Computed values

[r2SCAN] AgSc3O (I4/mcm, tetragonal): states at the Fermi level per eV per atom of its element (Sc 3d) = 0.38, states at the Fermi level per eV per atom of its element (Ag 4d) = 0.038, states at the Fermi level per eV per atom of its element (O 2p) = 0.009
[r2SCAN] SnRh5Si (P4/mmm, tetragonal): states at the Fermi level per eV per atom of its element (Rh 4d) = 0.83, states at the Fermi level per eV per atom of its element (Sn 5s) = 0.10, states at the Fermi level per eV per atom of its element (Sn 5p) = 0.17, states at the Fermi level per eV per atom of its element (Si 3p) = 0.28
[r2SCAN] Zn22Pu3 (I4_1/amd, tetragonal): states at the Fermi level per eV per atom of its element (Pu 6d) = 0.62, states at the Fermi level per eV per atom of its element (Pu 5f) = 1.84, states at the Fermi level per eV per atom of its element (Zn 3d) = 0.007
[r2SCAN] Al3MoSc2 (R-3m, rhombohedral): states at the Fermi level per eV per atom of its element (Sc 3d) = 0.69, states at the Fermi level per eV per atom of its element (Mo 4d) = 0.80, states at the Fermi level per eV per atom of its element (Al 3p) = 0.22
[r2SCAN] Bi2In8Au (C2/m, monoclinic): states at the Fermi level per eV per atom of its element (Au 5d) = 0.076, states at the Fermi level per eV per atom of its element (In 5s) = 0.12, states at the Fermi level per eV per atom of its element (In 5p) = 0.30, states at the Fermi level per eV per atom of its element (Bi 6s) = 0.050, states at the Fermi level per eV per atom of its element (Bi 6p) = 0.42
[r2SCAN] SnCuEr (P6_3/mmc, hexagonal): states at the Fermi level per eV per atom of its element (Er 5d) = 0.53, states at the Fermi level per eV per atom of its element (Cu 3d) = 0.086, states at the Fermi level per eV per atom of its element (Sn 5s) = 0.008, states at the Fermi level per eV per atom of its element (Sn 5p) = 0.16
[r2SCAN] Sc3MgCa3Se8 (R-3m, rhombohedral): states at the Fermi level per eV per atom of its element (Ca 3d) = 0.23, states at the Fermi level per eV per atom of its element (Sc 3d) = 0.91, states at the Fermi level per eV per atom of its element (Se 4p) = 0.026
[r2SCAN] BiSn2In6 (C2/c, monoclinic): states at the Fermi level per eV per atom of its element (In 5s) = 0.10, states at the Fermi level per eV per atom of its element (In 5p) = 0.28, states at the Fermi level per eV per atom of its element (Sn 5s) = 0.059, states at the Fermi level per eV per atom of its element (Sn 5p) = 0.46, states at the Fermi level per eV per atom of its element (Bi 6s) = 0.036, states at the Fermi level per eV per atom of its element (Bi 6p) = 0.52
[r2SCAN] GaFe6Ge (P4/mmm, tetragonal): states at the Fermi level per eV per atom of its element (Fe 3d) = 0.42, states at the Fermi level per eV per atom of its element (Ga 4s) = 0.021, states at the Fermi level per eV per atom of its element (Ga 4p) = 0.32, states at the Fermi level per eV per atom of its element (Ge 4s) = 0.026, states at the Fermi level per eV per atom of its element (Ge 4p) = 0.42
[r2SCAN] Zn5Cu (P-62m, hexagonal): states at the Fermi level per eV per atom of its element (Cu 3d) = 0.047, states at the Fermi level per eV per atom of its element (Zn 3d) = 0.004
[r2SCAN] orthorhombic RuMoP: states at the Fermi level per eV per atom of its element (Mo 4d) = 0.76, states at the Fermi level per eV per atom of its element (Ru 4d) = 0.34, states at the Fermi level per eV per atom of its element (P 3p) = 0.053
[r2SCAN] Ba3Cu2Sn4 (C2/m): states at the Fermi level per eV per atom of its element (Ba 5d) = 0.64, states at the Fermi level per eV per atom of its element (Cu 3d) = 0.17, states at the Fermi level per eV per atom of its element (Sn 5s) = 0.020, states at the Fermi level per eV per atom of its element (Sn 5p) = 0.69
[r2SCAN] GaNb3CN (P-3m1, trigonal): states at the Fermi level per eV per atom of its element (Nb 4d) = 0.61, states at the Fermi level per eV per atom of its element (Ga 4s) = 0.029, states at the Fermi level per eV per atom of its element (Ga 4p) = 0.14, states at the Fermi level per eV per atom of its element (C 2p) = 0.073, states at the Fermi level per eV per atom of its element (N 2p) = 0.16
[r2SCAN] MnCu3S4 (Pmn2_1, orthorhombic): states at the Fermi level per eV per atom of its element (Cu 3d) = 0.34, states at the Fermi level per eV per atom of its element (Mn 3d) = 0.48, states at the Fermi level per eV per atom of its element (S 3p) = 0.43
[r2SCAN] Zn2Ag3Mg3 (Immm, orthorhombic): states at the Fermi level per eV per atom of its element (Ag 4d) = 0.023, states at the Fermi level per eV per atom of its element (Zn 3d) = 0.004
[r2SCAN] In3Zn2La3 (Immm, orthorhombic): states at the Fermi level per eV per atom of its element (La 5d) = 0.70, states at the Fermi level per eV per atom of its element (La 4f) = 0.096, states at the Fermi level per eV per atom of its element (Zn 3d) = 0.006, states at the Fermi level per eV per atom of its element (In 5s) = 0.041, states at the Fermi level per eV per atom of its element (In 5p) = 0.28
[r2SCAN] Zr3HfSi2 (Fmm2, orthorhombic): states at the Fermi level per eV per atom of its element (Hf 5d) = 0.55, states at the Fermi level per eV per atom of its element (Zr 4d) = 0.54, states at the Fermi level per eV per atom of its element (Si 3p) = 0.092
[r2SCAN] Zn9AgCo2 (P4/mmm, tetragonal): states at the Fermi level per eV per atom of its element (Co 3d) = 0.77, states at the Fermi level per eV per atom of its element (Ag 4d) = 0.026, states at the Fermi level per eV per atom of its element (Zn 3d) = 0.006
[r2SCAN] Pt5As (C2/m): states at the Fermi level per eV per atom of its element (Pt 5d) = 0.66, states at the Fermi level per eV per atom of its element (As 4s) = 0.13, states at the Fermi level per eV per atom of its element (As 4p) = 0.23
[r2SCAN] SnNiAs (Pmn2_1, orthorhombic): states at the Fermi level per eV per atom of its element (Ni 3d) = 0.22, states at the Fermi level per eV per atom of its element (Sn 5s) = 0.026, states at the Fermi level per eV per atom of its element (Sn 5p) = 0.22, states at the Fermi level per eV per atom of its element (As 4s) = 0.028, states at the Fermi level per eV per atom of its element (As 4p) = 0.31
[r2SCAN] AlRhCoMg (F-43m, cubic): states at the Fermi level per eV per atom of its element (Co 3d) = 0.40, states at the Fermi level per eV per atom of its element (Rh 4d) = 0.20, states at the Fermi level per eV per atom of its element (Al 3p) = 0.26
[r2SCAN+rVV10] HfNi2Se3 (P2_1/m, monoclinic): states at the Fermi level per eV per atom of its element (Ni 3d) = 0.95, states at the Fermi level per eV per atom of its element (Hf 5d) = 0.24, states at the Fermi level per eV per atom of its element (Se 4p) = 0.29
[r2SCAN] Sn2Rh3La (P6mm, hexagonal): states at the Fermi level per eV per atom of its element (La 5d) = 0.20, states at the Fermi level per eV per atom of its element (La 4f) = 0.029, states at the Fermi level per eV per atom of its element (Rh 4d) = 0.30, states at the Fermi level per eV per atom of its element (Sn 5s) = 0.017, states at the Fermi level per eV per atom of its element (Sn 5p) = 0.23
[r2SCAN] Zr15N16 (P-1, triclinic): states at the Fermi level per eV per atom of its element (Zr 4d) = 0.48, states at the Fermi level per eV per atom of its element (N 2p) = 0.10
[r2SCAN] Sn6Au2PtNi (P2_1/c, monoclinic): states at the Fermi level per eV per atom of its element (Ni 3d) = 0.33, states at the Fermi level per eV per atom of its element (Pt 5d) = 0.17, states at the Fermi level per eV per atom of its element (Au 5d) = 0.088, states at the Fermi level per eV per atom of its element (Sn 5s) = 0.069, states at the Fermi level per eV per atom of its element (Sn 5p) = 0.37
[r2SCAN] WSc (P4/nmm, tetragonal): states at the Fermi level per eV per atom of its element (Sc 3d) = 0.51, states at the Fermi level per eV per atom of its element (W 5d) = 0.67
[r2SCAN] RhCaSi3 (I4mm, tetragonal): states at the Fermi level per eV per atom of its element (Ca 3d) = 0.24, states at the Fermi level per eV per atom of its element (Rh 4d) = 0.35, states at the Fermi level per eV per atom of its element (Si 3p) = 0.29
[r2SCAN] NiCaPN (P4/nmm, tetragonal): states at the Fermi level per eV per atom of its element (Ca 3d) = 0.10, states at the Fermi level per eV per atom of its element (Ni 3d) = 0.72, states at the Fermi level per eV per atom of its element (P 3p) = 0.32, states at the Fermi level per eV per atom of its element (N 2p) = 0.22
[r2SCAN] AuRh2Nb (Pmmn, orthorhombic): states at the Fermi level per eV per atom of its element (Nb 4d) = 0.69, states at the Fermi level per eV per atom of its element (Rh 4d) = 0.60, states at the Fermi level per eV per atom of its element (Au 5d) = 0.18
[r2SCAN] Rh7Er4Ge6 (Im-3m, cubic): states at the Fermi level per eV per atom of its element (Er 5d) = 0.52, states at the Fermi level per eV per atom of its element (Rh 4d) = 0.46, states at the Fermi level per eV per atom of its element (Ge 4s) = 0.031, states at the Fermi level per eV per atom of its element (Ge 4p) = 0.32
[r2SCAN] EuS (Pm-3m): states at the Fermi level per eV per atom of its element (Eu 5d) = 0.059, states at the Fermi level per eV per atom of its element (Eu 4f) = 0.40, states at the Fermi level per eV per atom of its element (S 3p) = 0.041
[r2SCAN] Zr3PtO (Cmcm): states at the Fermi level per eV per atom of its element (Zr 4d) = 0.66, states at the Fermi level per eV per atom of its element (Pt 5d) = 0.22, states at the Fermi level per eV per atom of its element (O 2p) = 0.041